With DD-RSH-CAM, we obtain for Ca2ZnSeO6 (R3) (on the lattice of Ca2ZnWO6) a calculated min. direct gap of 3.800 eV.

Calculations on C9H9NO2 (P-1) (+2.4% biaxial strain in the (001) plane) with r²SCAN+D3(BJ) yield a calculated min. direct gap of 3.199 eV.

Calculations on O3-NaCoO2 (under uniaxial strain of -1% in the [1-100] direction) with PBEsol yield a calculated min. direct gap of 0.922 eV.

Calculations on epsilon-Bi2O3 (under uniaxial strain of -1% in the [100] direction) with GW (G0W0 from r²SCAN) yield a calculated min. direct gap of 3.243 eV and a median photon energy hν for optical transitions of 6.987 eV. Experimentally, unstrained Bi2O3 (β, tetragonal, P-421c) has a band gap of 2.58 eV.